The (100) face of Al2Ca3Si2 (Immm) (10.2 Å thick) was studied in BLYP, where its calculated E_gap equals 0.00 eV.

GeMgMn (P4/nmm) was studied in optB86b-vdW, where its calculated E_gap equals 0.00 eV.

Within DFT-PBEsol, the (10-10) face of MgO6Sc2Sn (P-3m1) (11.6 Å thick) is found to have a calculated E_gap of 1.29 eV.

Within DFT-r2SCAN, the (001) face of GeHfTi (I4/mmm) (7.4 Å thick) is found to have a calculated E_gap of 0.00 eV.